With GGA-PBEsol, we obtain for the 1:1:1 Cl/F/H-terminated diamond (111) surface (ε = +1.1%) (remark: counted from the hydrogen-terminated face) a surface stress change of -3.25 N/m.
Calculations on SH on Si(111) with VASP (PBE) (remark: counted from the hydrogen-terminated face) yield a surface stress change of -0.289 N/m.
Calculations on the germanium (111) surface strained by +0.7% with fluorine on two-thirds of its sites and antimony on the rest with VASP (PBE) (remark: counted from the hydrogen-terminated face) yield a surface stress change of -0.420 N/m.
With GGA-PBEsol, we obtain for mixed H/OH-terminated Si(111) (H:OH = 2:1) (remark: counted from the hydrogen-terminated face) a surface stress change of 0.0271 N/m.